Simulation summary

Ca2 Nb2 O7 (C2/m) by DFT (r2SCAN) => theoretical bandgap 4.59 eV [experiment: Ca2 Nb2 O7 (phase not stated): band gap = 4.3 eV (powder)]
KBaAs (P63/mmc) by optPBE-vdW (remark: without LO-TO splitting) => highest-frequency Γ mode without LO–TO splitting 144 cm^-1
Cs3 Na2 Rb1 Sb2 (P3m1) by DFT (LDA) (remark: doubtful) => directionally averaged hole effective mass (harmonic mean) 2.175 m_0
As2 Ba2 Sr1 (P3̄m1), under biaxial strain of +1.5% in the (0001) plane by AM05 => lowest zone-center optical phonon frequency (negative if imaginary) 70.47 cm^-1
Ag1 Cu1 Ga2 La1 (I4̄m2) by hybrid DFT (HSE06) => N(E) within ~0.2 eV of E_F 0.430 states/eV per atom
Ag2PbSnCl6 (R3) by DFT (PBEsol) => c44 5.35 GPa, highest Γ-point phonon frequency of the simulation cell 223.1 cm^-1, Poisson's ratio (Voigt–Reuss–Hill average) 0.436, isotropic aggregate V_P 2.700 km/s, transverse sound velocity v_t of the polycrystalline aggregate 0.910 km/s, Debye temperature Θ_D from the average sound velocity 103.2 K
Al2 In3 P5 (I4̄m2) by GFN1-xTB (tight binding) => polycrystalline shear modulus in the Voigt-Reuss-Hill approximation 28.00 GPa, E_Hill 74.11 GPa, c11 113.2 GPa, c12 41.06 GPa, c13 58.14 GPa, c33 88.54 GPa
K2O (Pnma) by MACE-MPA-0 (machine-learned potential) => formation enthalpy -1.07 eV per atom [experiment: K2O (Fm-3m): formation enthalpy = -361.5 kJ/mol, or -1.249 eV/atom (298 K)]
FePt2Ni (P4/mmm), +1% biaxial strain in the (001) plane by DFT (LDA) => N(E) within ~0.2 eV of E_F 1.062 states/eV per atom, Fermi velocity averaged over the Fermi surface 2.857 10⁵ m/s, spin polarisation near the Fermi level -53.83 %, max. atomic spin moment m_s 2.958 Bohr magnetons, energy difference ΔE with respect to the unstrained lattice 2.513 meV/atom, average of the two in-plane principal stresses (tension taken as positive) 3.192 GPa
Cl5 Cs4 Tl1 (I4) by DFT (LDA) => lowest zone-center optical phonon frequency (negative if imaginary) 33.58 cm^-1
Au2 Lu1 Mg1 Zn2 (P3̄m1), same cell size and shape as MgLaAu₂Zn₂ by DFT (r2SCAN) => theoretical bandgap 0.00 eV
Ag1 Al2 Co2 (C2/m) by DFT (LDA) => theoretical bandgap 0.00 eV